DFT results

When Zr2Co2Sn (Cmmm) is calculated with r²SCAN+rVV10, the density of states within about 0.2 eV of the Fermi level is 0.754 states/eV per atom. We ran HSEsol on the (110) face of LaAgCu (C2/m) (7.7 Å film) (remark: doubtful: it includes the strain energy of another functional's geometry) and found that its surface energy is 1.27 J/m2. When a neutral copper vacancy (VCu) (4-fold site) in CaLa2Cu4Si4 (Immm) (33-atom cell, from the pure elements) is calculated with MACE-MPA-0 (machine-learned potential), the formation energy is 1.36 eV. We ran r2SCAN on a neutral O interstitial in Mg3Pd (P63cm) (24-atom cell) and found that its density of states within about 0.4 eV of the Fermi level is 0.365 states/eV per atom. When Rb3PtH5 (P4/mbm) is calculated with HSE06, the calculated widest gap near the Fermi level is 3.681 eV and the calculated gap between filled and empty levels is 3.681 eV. We ran PBEsol+SOC on Zr substituting for Au in B11 TiAu (P4/nmm) (6.25% Zr) and found that its density of states within about 0.4 eV of the Fermi level is 0.726 states/eV per atom. We ran PET-OMAD-S (machine-learned potential) on the (100) surface of RbSb (P212121) (10.8 Å film) and found that its surface energy is 0.30 J/m2. We ran PBEsol on the (0001) face of Mg4IrCu2 (R-3m) (21.1 Å film) and found that its surface energy is 0.92 J/m2. When tetratantalum hafnium pentacarbide (HfTa4C5) (I4/m) is calculated with r²SCAN+D3(BJ)+SOC, the density of states within about 0.4 eV of the Fermi level is 0.278 states/eV per atom. We ran r²SCAN+SOC on a platinum dopant on a niobium site (PtNb) (site 2 of 2) in niobium diselenide (NbSe2) (P63/mmc) (1 in 16) (remark: doubtful: it includes the strain energy of another functional's geometry) and found that its substitution energy is 2.37 eV. We ran LDA on the (100) face of In2AlSb3 (Pmmn) (7.5 Å film) (remark: doubtful: it includes the strain energy of another functional's geometry) and found that its surface energy is 0.60 J/m2. When the (100) surface of Ge2Si (C2) (8.3 Å film, hydrogen-capped) is calculated with WC, the ionization energy is 5.06 eV. When the (001) face of Sc5S2 (C2/c) (15.5 Å film) is calculated with HSE06, the calculated band gap is 0.00 eV. We ran PBEsol on a silicon dopant on a gallium site (SiGa) in TiCoPtGa (R3m) (1 in 8) and found that its substitution energy is 0.00 eV. When a thin (100)-oriented layer of PdNi4 (about 7 Å thick ({211} on the underlying cubic axes), with Pt for the outermost Ni) is calculated with r2SCAN, the density of states within about 0.2 eV of the Fermi level is 0.914 states/eV per atom, the spin polarisation near the Fermi level is -59.25 % and the largest spin moment on one atom is 0.983 μB. We ran LDA on a zinc dopant on a silicon site (ZnSi) in HfWSi (Pnma) (1 in 8) (remark: doubtful: it includes the strain energy of another functional's geometry) and found that its substitution energy is 1.60 eV.